First-principles data

formula	case	method	remark	estimated residual outward kinetic energy of SiF after escape, for a recoil energy of 8.453 eV [eV]	estimated residual outward kinetic energy of SiF after escape, for a recoil energy of 9.068 eV [eV]
initially clean Si(100)-p(2×2) (asymmetric dimers) with 1.7 HF/nm² added	recoil ejection of SiF from the surface, kick along the outward normal to the group SiF as a whole, which has 3 Si-Si bonds to the surface and whose Si lies 1.50 Å below the highest atom, 1.18 nm² cell at 0 K	r2SCAN molecular dynamics	not checked against measurements	0.35	1.17